Computed values

formula	system	functional	remark	result
initially bare β-Si3N4(10-10), after adsorbing 3.0 HF per nm²	1.32 nm² cell	r2SCAN+rVV10	a rebuilt layer, which a real surface needn't reach; from a provisional projection	initial-state average ICOHP of the back bonds to N left unbroken, for surface Si that gains 1 added F neighbours -9.27 eV; mean ICOHP per intact Si–N back bond in the modified surface, surface Si carrying 1 added F -8.34 eV
AlN(10-10), with one NH2 on each top Al and one H on each top N, after adsorbing 4.3 HF per nm²	cell area 0.93 nm²	r2SCAN+rVV10	from a provisional projection	initial-state average ICOHP of the back bonds to N left unbroken, for surface Al that gains 1 added F neighbours -5.41 eV; mean ICOHP per intact Al–N back bond in the modified surface, surface Al carrying 1 added F -5.38 eV
initially bare cubic TaN(100), after replacing 2.6 N per nm² by O	cell area 0.77 nm²	r2SCAN+rVV10	a rebuilt layer, which a real surface needn't reach; from a provisional projection; r2SCAN+rVV10's magnetism here may be an artefact; the starting surface has a lower form	initial-state average ICOHP of the back bonds to N left unbroken, for surface Ta that gains 1 added O neighbours -3.91 eV; mean ICOHP per intact Ta–N back bond in the modified surface, surface Ta carrying 1 added O -3.81 eV
initially unpassivated TiN(100) with hydrogen adsorbed to an areal density of 1.4 atoms/nm²	cell area 0.71 nm²	r2SCAN+rVV10	from a provisional projection	initial-state average ICOHP of the back bonds to N left unbroken, for surface Ti that gains 1 added H neighbours -3.52 eV; mean ICOHP per intact Ti–N back bond in the modified surface, surface Ti carrying 1 added H -3.07 eV